crystal  symmetry  case  method  largest moment of an atom by r2SCAN+U+V [μB]
Cr2F5  P-1  element: Cr  r²SCAN+U+V (U and V by linear response)  3.04
CrS3Th  Pnma  element: Cr  r²SCAN+U+V (U and V by linear response)  3.49
F6KMoV  Pmmm  element: Mo  r²SCAN+U+V (U and V by linear response)  2.30
CrMnSe3V  Cc  element: Cr  r²SCAN+U+V (U and V by linear response)  4.54
F6NaV2  P4_2/mnm  element: V  r²SCAN+U+V (U and V by linear response)  2.27
CrI6Mn2  Pnnm  element: Cr  r²SCAN+U+V (U and V by linear response)  4.66
Co2F6K  F-43m  element: Co  r²SCAN+U+V (U and V by linear response)  3.17
CuO  P42/mmc  element: Cu  r²SCAN+U+V (U and V by linear response)  0.73
CoICl  Cc  element: Co  r²SCAN+U+V (U and V by linear response)  2.65
Cl12Mn3W2  P31m  element: W  r²SCAN+U+V (U and V by linear response)  4.50
K3Mn2P4Ta  Cm  element: Mn  r²SCAN+U+V (U and V by linear response)  4.38
LiCrS2  P-3m1  element: Cr  r²SCAN+U+V (U and V by linear response)  2.99